Computed values

ISb₂Se₈ in I422 by PET-OMat-S (machine-learned potential) => lowest optical phonon at the zone centre (negative if imaginary) -70.25 cm⁻¹
HfO₉Pb₃Ti₂ in P4mm by LAK => hole mass (harmonic mean over directions) 0.584 m_e